Fe on the Sb site (site 2 of 4) in Sb4Te3 [R-3m] (1 of 32 replaced) was studied in r2SCAN (remark: doubtful: the moment doesn't fit the electron count, so bands are partly filled on this k-mesh), where its calculated gap between the highest occupied and lowest unoccupied levels equals 0.000 eV.
The neutral In vacancy in YInSe3 [P3m1] (supercell of 35 atoms) was studied in r²SCAN+D3(BJ)-ATM, where its calculated gap between the highest occupied and lowest unoccupied levels equals 0.000 eV.
Within MS0, a neutral Sb-on-In antisite (next to 1 As and 3 Sb) in In4P2AsSb [P3m1] (supercell of 32 atoms) is found to have a calculated gap between the highest occupied and lowest unoccupied levels of 0.000 eV.
Br substituting for N (site 2 of 2) in Ti4AlN3 [P63/mmc] (16.7% Br) was studied in vdW-DF3-opt2, where its calculated gap between the highest occupied and lowest unoccupied levels equals 0.000 eV.